Simulation summary

Crystal; Case; Method; Remark; Reaction energy for separately adsorbed reactants and products [eV]
the reaction N2H4* → 2 NH2* on Mo(110) precovered with 2.7 CH2CHCH2 per nm²; 1.12 nm² cell; r²SCAN+rVV10//rev-vdW-DF2; not checked against measurements; -3.20
conversion of acac* and O* into CH3C(O)CC(CH3)O* and OH* over Ir(111); acac: acetylacetonate; optB88-vdW//rev-vdW-DF2; not checked against measurements; -0.11